oxygen vacancy near the interface between Al$_{2}$O$_{3}$ and Ga-terminated GaAs(001), 0.1 Å into the amorphous Al2O3 from interface 2, the lower cation-terminated (001) face of GaAs against Al2O3, at a site bonded to 1 Al + 2 Ga
functional: HSE06 hybrid DFT
remark: one site in one model; this method missed its lab check
isotropic Ga-69 hyperfine coupling of the atom with the most spin (charge state -1): 3902.1 MHz